{"compound": "Ti2SiC", "space_group": "P4/mmm", "system": "-1% uniaxial strain along [100]", "method": "HSE06", "remark": "without LO-TO splitting", "top optical phonon [cm⁻¹]": 568}
{"compound": "Sc2PtAg", "space_group": "P4/mmm", "method": "MACE-MPA-0 (machine-learned potential)", "remark": "without LO-TO splitting", "top optical phonon [cm⁻¹]": 207}